DFT results

compound & system & method & remark & surface energy [J/m2] & experiment \\
\hline
hcp Mg & (0001) surface, t$_{film}$ = 7.7 Å & DFT (LDA) & doubtful: it includes the strain energy of another functional's geometry & 0.65 & Mg (P63/mmc): mean surface energy = 0.79 J/m² \\